DFT results

With DFT (PBEsol), we obtain for bismuth orthophosphate (Cmcm, orthorhombic) a hole conductivity effective mass (directional harmonic mean) of 0.717 m_e.
With revPBE+D3(BJ), we obtain for zinc germanium dinitride (P3m1, trigonal) (on the lattice of ZnSiN2) a G$_H$ of 58.49 GPa, a Hill Young's modulus E$_H$ of 162.9 GPa, an elastic stiffness coefficient c$_{11}$ of 349.6 GPa, an elastic stiffness coefficient c$_{12}$ of 204.9 GPa, an elastic stiffness coefficient c$_{13}$ of 174.8 GPa and an elastic stiffness coefficient c$_{33}$ of 490.4 GPa.